[r2SCAN] amorphous InGaZnO4 cooled from the melt at 270 K/ps, O atom (bonded to 1 In, 1 Ga and 2 Zn at 1.92 to 2.36 Å), quenched structure 7, no defects (remark: such values missed their lab check; a learned potential made the glass): quadrupole coupling C_Q of ¹⁷O = 3.57 MHz, field-gradient asymmetry η = 0.84